Simulation summary

| crystal | space group | functional | hyperbolic bandwidth [eV] | C*ab | CIELAB lightness | a* (+ red, − green) | CIELAB b* | integrated solar absorptance A_sol of an optically flat surface [%] |
|---|---|---|---|---|---|---|---|---|
| In8SbAs7 | F-43m | r²SCAN+rVV10 | 0.00 | 5 | 70 | -1 | 5 | 64 |